First-principles data

With r2SCAN, we obtain for Na substituting for Ca (site 1 of 2) in Ca8AuBi5 intermetallic (I-4) (12.5% Na) a cell parameter a of 9.578 Å, a lattice constant c of 9.617 Å, a ⟨d⟩ from the doped site to its 9 NNs of 3.492 Å and an atomic volume change ΔΩ/Ω0 of -0.057 %.
Calculations on B substituting for N (site 3 of 3) in Sc4HfN5 (Immm) (20% B) with r2SCAN+SOC yield a density of states within about 0.4 eV of the Fermi energy of 0.272 states/eV per atom.
Calculations on the (100) facet of RhCaAsF (P4/nmm) (10.0 Å film) with HSE06 (remark: doubtful) yield a vacuum work function of 3.66 eV.
With PBEsol, we obtain for the (100) facet of strontium calcium titanium oxide SrCaTi2O6 (I-42m) (10.8 Å film) a theoretical band gap of 2.64 eV.